DFT results

Task: estimate the r2SCAN+rVV10 with HSE06 band edges result for Ta2Se3(10-1) (P21/m) on AgInO2(01-12) (R-3m) (remark: this method failed a lab check: a barrier's change between two metals on one substrate).
Answer: electron barrier 0.128 eV and hole barrier 1.49 eV

Q: What does r2SCAN+rVV10 with HSE06 band edges give for I4/mmm VNi3(101) on Fd-3m La2Hf2O7(110) (remark: this method failed a lab check: a barrier's change between two metals on one substrate)?
A: The electron barrier is 1.54 eV and the hole barrier is 4.36 eV.

Task: estimate the r2SCAN+rVV10 with HSE06 band edges result for Ti5Se4(100) (I4/m) on SrV2O6(001) (Pnma) (remark: this method failed a lab check: a barrier's change between two metals on one substrate).
Answer: electron barrier 0.522 eV and hole barrier 3.68 eV

Q: What does r2SCAN+rVV10 with HSE06 band edges give for Pd2Si(0001) (P-62m) on GaN(0001)A (P63mc) (remark: this method failed a lab check: a barrier's change between two metals on one substrate)?
A: The electron barrier is 1.01 eV and the hole barrier is 2.19 eV.

Task: estimate the r2SCAN+rVV10 with HSE06 band edges result for Al(110) (Fm-3m) on SrMoO4(112) (I41/a), fit 4 (remark: this method failed a lab check: a barrier's change between two metals on one substrate).
Answer: electron barrier 0.377 eV and hole barrier 4.80 eV

Task: estimate the r2SCAN+rVV10 with HSE06 band edges result for MnAs(10-10) (P63/mmc) on CuInS2(110) (I-42d) (remark: this method failed a lab check: a barrier's change between two metals on one substrate).
Answer: electron barrier 0.543 eV and hole barrier 0.645 eV

Q: What does r2SCAN+rVV10 with HSE06 band edges give for Pm-3m NbRh3(110) on Fm-3m CaF2(110) (remark: this method failed a lab check: a barrier's change between two metals on one substrate)?
A: The electron barrier is 2.88 eV and the hole barrier is 6.61 eV.

Task: estimate the r2SCAN+rVV10 with HSE06 band edges result for Mo5Si3(110) (I4/mcm) on GeO2(10-11) (P3121) (remark: this method failed a lab check: a barrier's change between two metals on one substrate).
Answer: electron barrier 0.444 eV and hole barrier 4.99 eV

Task: estimate the r2SCAN with HSE06 band edges result for an Y3Si5/Cd2SeTe(110) Schottky junction (remark: this method failed a lab check: a barrier's change between two contacts on one III–V crystal; this method failed a lab check: a barrier's change between two nitrides or other such compounds on Si or Ge).
Answer: electron barrier -0.375 eV and hole barrier 1.47 eV

Q: What does r2SCAN+rVV10 with HSE06 band edges give for WTe2(001) (Pmn21) on HfO2(110) (Pca21) (remark: this method failed a lab check: a barrier's change between two metals on one substrate)?
A: The electron barrier is 3.52 eV and the hole barrier is 2.52 eV.

Q: What does r2SCAN+rVV10 with HSE06 band edges give for YB2(11-20) (P6/mmm) on Al2O3(100) (C2/m) (remark: this method failed a lab check: a barrier's change between two metals on one substrate)?
A: The electron barrier is 1.92 eV and the hole barrier is 4.71 eV.

Q: What does r2SCAN+rVV10 with HSE06 band edges give for Fm-3m Al(100) on P4/nmm WO3(001) (remark: this method failed a lab check: a barrier's change between two metals on one substrate)?
A: The electron barrier is -0.856 eV and the hole barrier is 2.52 eV.